compound  symmetry  case  method  remark  result
Ta2Ni3S8  Pbam  holes  r²SCAN + SOC  The undoped crystal's own electrons and holes change the coefficient by 10 μV/K or more up to 10¹⁹ per cm³ at 600 K and up to 10²⁰ at 900 K, and the second set's often at heavier doping and lower temperature too. Those values, of which some even have their sign reversed, hang on the gap, and on giving electrons and holes the same relaxation time. r2SCAN usually makes a gap too narrow. HSE06 gives these bands a gap of 1.08 eV  S (300 K, doping 1e+18 cm⁻³) 665 μV K⁻¹; S (300 K, doping 1e+19 cm⁻³) 467 μV K⁻¹; S (300 K, doping 1e+20 cm⁻³) 272 μV K⁻¹; S (300 K, doping 1e+21 cm⁻³) 92 μV K⁻¹
triclinic Na<sub>4</sub>P<sub>4</sub>O<sub>12</sub>·4H<sub>2</sub>O  -  holes  r²SCAN + SOC  The holes are so heavy that they may hop rather than move in bands, which the calculation assumes  S (300 K, doping 1e+18 cm⁻³) 733 μV K⁻¹; S (300 K, doping 1e+19 cm⁻³) 535 μV K⁻¹; S (300 K, doping 1e+20 cm⁻³) 336 μV K⁻¹; S (300 K, doping 1e+21 cm⁻³) 141 μV K⁻¹
CdGeAsP  #9  -  HSE06 + SOC  -  intrinsic carrier density at 600 K 2e+14 per cm³; intrinsic carrier density at 900 K 1.5e+16 per cm³
Nd2Cu2O5  Pbam  at 300 K  DFT-r2SCAN  -  phonon frequency at 50% of cumulative κ<sub>lat</sub> (grain size 100 nm) 78 1/cm; phonon frequency at 90% of cumulative κ<sub>lat</sub> (grain size 100 nm) 314 1/cm